According to SevenNet-0 (machine-learned potential), TiIn₃O₆ in R3 has a Hill-averaged shear modulus GH of 44.12 GPa, a VRH Young's modulus of 119.0 GPa, a maximum zone-centre phonon frequency ω_max of the modelled cell of 505.7 cm-1 and a ΔE_mix vs. R-3c In₂O₃ and R-3c Ti₂O₃ of 11.27 meV per atom.
According to PET-OMAD-S (machine-learned potential), LiCuZr₄Sb₆ in I-42m has a Hill-averaged shear modulus GH of 41.89 GPa, a VRH Young's modulus of 108.7 GPa, a maximum zone-centre phonon frequency ω_max of the modelled cell of 381.9 cm-1, a ΔE_mix vs. P-4m2 CuZr₂Sb₃ and P-4m2 LiZr₂Sb₃ of -0.835 meV per atom, a Poisson's ratio νH in the Hill approximation of 0.297 and a speed of sound (longitudinal, polycrystalline) of 4.424 km/s.
According to PET-OMAD-S (machine-learned potential), B12P6As3BiSb2 in Pm has a Hill-averaged shear modulus GH of 99.04 GPa, a VRH Young's modulus of 239.1 GPa, a maximum zone-centre phonon frequency ω_max of the modelled cell of 723.3 cm-1, a ΔE_mix vs. Pmm2 B₄P₂AsSb and Pmm2 B₄P₂AsBi of 0.351 meV per atom, a Poisson's ratio νH in the Hill approximation of 0.207 and a speed of sound (longitudinal, polycrystalline) of 7.275 km/s.
According to DFT (PBE), AlInO₃ in R3c has a Hill-averaged shear modulus GH of 94.39 GPa, a VRH Young's modulus of 238.4 GPa, an elastic stiffness c11 of 351.5 GPa, an elastic stiffness c12 of 142.8 GPa and an elastic stiffness c13 of 81.35 GPa.
At the EAM (force field) level, FeCoPtPdNi₈ in Pm shows a Hill-averaged shear modulus GH of 64.84 GPa, a VRH Young's modulus of 173.6 GPa, a maximum zone-centre phonon frequency ω_max of the modelled cell of 298.5 cm-1, a ΔE_mix vs. Pm Fe₂PtPdNi₈ and Pm Co₂PtPdNi₈ of -2.353 meV per atom, a Poisson's ratio νH in the Hill approximation of 0.339 and a speed of sound (longitudinal, polycrystalline) of 4.995 km/s.
At the MACE-MPA-0 (machine-learned potential) level, CoAg3 in Pm-3m (remark: not the ground state) shows a Hill-averaged shear modulus GH of 35.52 GPa, a VRH Young's modulus of 95.29 GPa, a maximum zone-centre phonon frequency ω_max of the modelled cell of 165.3 cm-1, a ΔH_mix from the Fm-3m end members Ag and Co of 347.4 meV per atom, a Poisson's ratio νH in the Hill approximation of 0.341 and a speed of sound (longitudinal, polycrystalline) of 3.913 km/s.
According to PET-OMAD-S+D3(BJ) (machine-learned potential), ZnSnBr6 in R3 has a Hill-averaged shear modulus GH of 11.31 GPa, a VRH Young's modulus of 28.39 GPa, an elastic stiffness c11 of 45.01 GPa, an elastic stiffness c12 of 16.08 GPa, an elastic stiffness c13 of 6.97 GPa and an elastic stiffness c33 of 30.00 GPa.
According to MACE-MPA-0 (machine-learned potential), WIrO₄ in Cmmm (remark: doubtful: it relaxed to a cell whose proportions differ from the given one's by over 8%) has a Hill-averaged shear modulus GH of 84.31 GPa, a VRH Young's modulus of 225.8 GPa, a Poisson's ratio νH in the Hill approximation of 0.339, a speed of sound (longitudinal, polycrystalline) of 5.757 km/s, a speed of sound (shear waves, polycrystal) of 2.843 km/s and a ΘD (elastic) of 418.8 K.
At the SevenNet-l3i5+D3(BJ) (machine-learned potential) level, Ba₂ScTaO₆ in Amm2 shows a Hill-averaged shear modulus GH of 77.14 GPa and a VRH Young's modulus of 192.5 GPa.
According to SevenNet-0+D3(BJ) (machine-learned potential), ordered In₂Te₁.₅S₁.₅ in P1 has a Hill-averaged shear modulus GH of 7.08 GPa, a VRH Young's modulus of 19.44 GPa, a maximum zone-centre phonon frequency ω_max of the modelled cell of 297.3 cm-1, a ΔE_mix vs. Imm2 In₂S₃ and Imm2 In₂Te₃ of 18.89 meV per atom, a Poisson's ratio νH in the Hill approximation of 0.373 and a speed of sound (longitudinal, polycrystalline) of 2.576 km/s.
According to SevenNet-l3i5 (machine-learned potential), Ag12Sn3Sb in Pmm2 has a Hill-averaged shear modulus GH of 10.15 GPa, a VRH Young's modulus of 29.17 GPa and a Poisson's ratio νH in the Hill approximation of 0.438.
At the MACE-MPA-0 (machine-learned potential) level, In₆Al₂SbAs₇ in Amm2 shows a Hill-averaged shear modulus GH of 22.49 GPa, a VRH Young's modulus of 59.25 GPa, a maximum zone-centre phonon frequency ω_max of the modelled cell of 325.8 cm-1, a ΔE_mix vs. Pmm2 In₃AlSb₄ and Pmm2 In₃AlAs₄ of 7.290 meV per atom, a Poisson's ratio νH in the Hill approximation of 0.317 and a Vickers hardness HV from an empirical formula of 3.395 GPa.